First-principles data

We ran DFT (LDA) on the (11-20) surface of B8 AlP (5.4 Å film) and found that its computed bandgap is 0.0 eV. Experiment gives bulk AlP (phase not stated) a band gap of 2.5 eV (at 0 or 4 K).